Computed values

| crystal | system | method | remark | O 1s binding energy shift in the initial-state approximation, relative to the O mean in the pristine film [eV] | initial-state ΔBE(O 1s) vs. the same atom without the defect [eV] |
|---|---|---|---|---|---|
| InGaZnO$_4$ in the amorphous state | O atom (bonded to 1 In, 1 Ga and 1 Zn; 2.97 Å from the defect) at an O vacancy holding one H (charge -1; as H on metal; the missing O was bonded to 2 Ga and 2 Zn; nearest metals Zn at 2.0 Å, Ga at 2.0 Å, Zn at 2.0 Å, Ga at 2.4 Å and Zn at 3.3 Å) | r2SCAN meta-GGA | not checked against measurements; a learned potential made the glass; metals trap two of the electrons, and in HSE06 such forms are almost never as stable as charge +1; without the cell's charged background, about 0.2 eV higher per unit of positive charge; with the core hole its sign may differ | -0.11 | -0.20 |